Simulation summary

Formula & Case & Method & Remark & EA [eV] \\
\hline
Br$_{3}$In$_{2}$P$_{3}$Si$_{2}$ & 2D sheet, on the lattice of Al2Si2P3Br3 & hybrid DFT (HSE06) & doubtful & 3.77 \\
ordered W$_{0.5}$Mo$_{0.5}$O$_{3}$ & 2D sheet, +2% biaxial strain in its plane & DFT-PBEsol & doubtful: the cell isn't fully relaxed & 7.46 \\
S$_{2}$Sn & 2D sheet, +1.2% biaxial strain in its plane & DFT (LDA) & - & 5.47 \\
Ge2S3Se & sheet, on the lattice of Sn2S3Se & r2SCAN-L & - & 5.89 \\
Bi$_{4}$GeSe$_{8}$Sn & 2D sheet & r2SCAN+rVV10 & doubtful & 5.68 \\
ordered In$_{0.75}$Ga$_{0.25}$Te & 2D sheet, +1.5% uniaxial strain along a shortest lattice vector, other dimensions held & DFT (r2SCAN) & - & 4.10 \\
B$_{3}$InN$_{2}$P$_{2}$ & 2D sheet & DFT (LDA) & doubtful & 4.24 \\
ordered SnS$_{0.5}$Se$_{0.5}$ & 2D sheet & WC & - & 3.41 \\